Computed values

- orthorhombic MnPd₇ (Cmmm, #65): PET-OMat-S (machine-learned potential) K0 131 GPa
- YTiNi (Pnma), on the lattice of ScTiNi: PBEsol K0 147 GPa